Formula	Space group	Method	Net magnetic moment [μB/atom]
MoBr2Cl	No. 70	r2SCAN+U+rVV10	0.00
LiCa2Pt	No. 225	DFT-PBE	0.00